{"formula": "gas-phase protonolysis Zr(N(CH3)2)4 + HCOOH → Zr(N(CH3)2)3(HCOO) + HN(CH3)2", "xc": "ωB97X-D3(BJ)", "Zr-O distance (new bond, first product) [Å]": 2.28, "Mayer bond order of the new Zr-O bond in the first product": 0.85, "first product's Hirshfeld charge on zirconium [e]": 0.67, "H-N bond length in the second product (bond formed by the reaction) [Å]": 1.01, "second-product Mayer bond order for the newly created H–N bond": 0.98}